Simulation summary

We ran r2SCAN molecular dynamics on the recoil ejection of Hf from the surface of monoclinic HfO2(-111), initially bare, with O replaced by 2 Cl at 3.1 per nm² (kick along the outward normal to the Hf atom, which has 4 Hf-O and 2 Hf-Cl bonds to the surface and lies 2.33 Å below the highest atom, 1.31 nm² cell at 0 K, one trajectory after a recoil of 21.91 eV, the departing fragment being the kicked atoms with any ligands that hung on them, less any that have broken away) (remark: may be off, as the trajectory didn't conserve energy well) and found that its m_sph of the departing fragment at t = 123.71 fs is 0.00 Bohr magnetons, its m_sph of the departing fragment at t = 193.58 fs is 0.00 Bohr magnetons, its m_sph of the departing fragment at t = 243.68 fs is 0.00 Bohr magnetons, its m_sph of the departing fragment at t = 284.27 fs is 0.00 Bohr magnetons and its m_sph of the departing fragment at t = 380.06 fs is 0.00 Bohr magnetons.